- (010)-oriented triclinic Ag5In2Sn2 surface (P-1, No. 2), thickness t = 10.2 Å: DFT (PBEsol) (remark: doubtful) D(E) averaged from about 0.2 eV below to about 0.2 eV above EF 0.273 states/eV per atom
- cubic uranium monoantimonide (USb) (Fm-3m, No. 225): r2SCAN meta-GGA D(E) averaged from about 0.2 eV below to about 0.2 eV above EF 0.973 states/eV per atom, mean carrier speed at the Fermi energy 1.491 10⁵ m/s, spin polarization near EF 83.77 %, largest local magnetic moment (spin contribution) 2.690 μ_B [experimental value: ordered moment 2.8 μB (NaCl type, for U)]
- ScPt2Si2 (P4/nmm), (100) surface, 5.8 Å film: r2SCAN+SOC (remark: doubtful) D(E) averaged from about 0.2 eV below to about 0.2 eV above EF 0.566 states/eV per atom
- SrMg2In6 (Immm), (100) surface, 4.4 Å film: r2SCAN meta-GGA D(E) averaged from about 0.2 eV below to about 0.2 eV above EF 0.300 states/eV per atom
- (11-20)-oriented rhombohedral CuInSn surface (R-3m, No. 166), thickness t = 6.7 Å: r2SCAN+SOC D(E) averaged from about 0.2 eV below to about 0.2 eV above EF 0.469 states/eV per atom
- Ir2CoNi (I-4m2), (100) surface, 5.4 Å film: DFT (PBEsol) D(E) averaged from about 0.2 eV below to about 0.2 eV above EF 1.578 states/eV per atom, spin polarization near EF -12.70 %, largest local magnetic moment (spin contribution) 1.516 μ_B
- (110)-oriented tetragonal Ta3WMo2 surface (P4/mmm, No. 123), thickness t = 6.8 Å: DFT (PBEsol) D(E) averaged from about 0.2 eV below to about 0.2 eV above EF 1.074 states/eV per atom
- SrNbO3 (Pnma), (001) surface, 11.3 Å film: DFT (PBEsol) D(E) averaged from about 0.2 eV below to about 0.2 eV above EF 0.376 states/eV per atom
- (11-20)-oriented rhombohedral TiNbC surface (R3m, No. 160), thickness t = 4.6 Å: DFT (PBEsol) (remark: doubtful: the k-mesh, or the interpolation on it, may be too coarse) D(E) averaged from about 0.2 eV below to about 0.2 eV above EF 1.154 states/eV per atom
- (110)-oriented orthorhombic ScPt2Si surface (Cmcm, No. 63), thickness t = 6.9 Å: r2SCAN meta-GGA D(E) averaged from about 0.2 eV below to about 0.2 eV above EF 0.533 states/eV per atom
- (101)-oriented tetragonal RuRh2Ga3 surface (P4/mmm, No. 123), thickness t = 8.5 Å: rev-vdW-DF2 D(E) averaged from about 0.2 eV below to about 0.2 eV above EF 0.522 states/eV per atom
- (001)-oriented tetragonal Ti6C2O surface (P4_2/mnm, No. 136), thickness t = 18.3 Å: r2SCAN meta-GGA D(E) averaged from about 0.2 eV below to about 0.2 eV above EF 0.660 states/eV per atom